compound, symmetry, method, remark, DD-r2SCANH minimum direct gap minus fundamental gap [eV]
Ga₃AlSb₄ (gallium aluminum antimonide), P-43m, DD-r2SCANH with spin-orbit coupling, -, 0.04
MgSn₂O₅ (magnesium tin oxide), Cmcm, DD-r2SCANH with spin-orbit coupling, -, 0.17
La₂Al₄O₉ (lanthanum aluminum oxide), Pbam, DD-r2SCANH with spin-orbit coupling, -, 0.06
Zn₃Ti₂O₇ (zinc titanium oxide), Cmc2₁, DD-r2SCANH with spin-orbit coupling, -, 0.06
YInS₃ (yttrium indium sulfide), P2₁/m, DD-r2SCANH with spin-orbit coupling, -, 0.02
ZnMgGe₂As₄, I-4, DD-r2SCANH with spin-orbit coupling, -, 0.00
CaAs2O6, P-31m, DD-r2SCANH with spin-orbit coupling, -, 0.29
ScInTe3, R3m, DD-r2SCANH with spin-orbit coupling, -, 0.13
half-Heusler SnPdTi, -, DD-r2SCANH with spin-orbit coupling, -, 0.77
Nd₂O₂S, P-3m1, DD-r2SCANH, 4f levels left out, 0.57
BaH₂O, Pnma, DD-r2SCANH with spin-orbit coupling, -, 0.14
CaGa₂Te₄ (calcium gallium telluride), Cccm, DD-r2SCANH with spin-orbit coupling, -, 0.27
Sb4O5I2, P21/c, DD-r2SCANH with spin-orbit coupling, -, 0.40
Cs₃AgSe₂ (cesium silver selenide), R-3c, DD-r2SCANH with spin-orbit coupling, -, 0.00
CdAg₂SiSeS₃, Cm, DD-r2SCANH with spin-orbit coupling, -, 0.15
PbBa₂TeO₆, C2/m, DD-r2SCANH with spin-orbit coupling, -, 1.00